Formula & Symmetry & System & Theory & Remark & Result \\
\hline
rhodium silicide (RhSi) & Pnma, #62 & interstitial hydrogen, another low site, H next to 2 Rh and 2 Si, 1.55 Å from the nearest ideal Rh site & PBEsol on rescaled r²SCAN geometries & not checked against measurements & relative energy (above r2SCAN's most stable site, which has H next to 3 Rh and 3 Si; without zero-point energy) 0.15 eV \\
titanium disilicide (TiSi$_2$) & Fddd, #70 & interstitial fluorine, another low site, F next to 2 Si and 1 Ti, host Si displaced off the lattice sites, 1.14 Å from the nearest ideal Si site & r2SCAN & not checked against measurements & relative energy (above r2SCAN's most stable site, which has F next to 1 Si and 2 Ti, host Si displaced off the lattice sites; without zero-point energy) 0.00 eV \\
ditungsten carbide (W$_2$C) & P$\bar{3}$1m, #162 & interstitial hydrogen, another low site, H next to 6 W and 2 C, 2.10 Å from the nearest ideal W site & PBEsol on rescaled r²SCAN geometries & not checked against measurements & relative energy (above r2SCAN's most stable site, which has H next to 6 W and 2 C; without zero-point energy) 0.07 eV \\
dititanium nitride (Ti$_2$N) & P4$_2$/mnm, #136 & interstitial carbon, another low site, C next to 6 Ti, 1.78 Å from the nearest ideal Ti site & PBEsol on rescaled r²SCAN geometries & not checked against measurements; the lowest interstitial has a host atom off its site, which may take a high barrier to reach & relative energy (above r2SCAN's most stable site, which has C next to 6 Ti, host N displaced off the lattice sites; without zero-point energy) 0.01 eV \\